Simulation summary

1. hexagonal TaSi in P-6m2: HSE06 volume 16 Å³/atom
2. SbAlO3 in R3m: LDA volume 11 Å³/atom
3. MgZn3S2Te2 in R3m: r2SCAN volume 25 Å³/atom
4. ScRh2PtB in P4/mmm: PET-OMat-S (machine-learned potential) volume 14 Å³/atom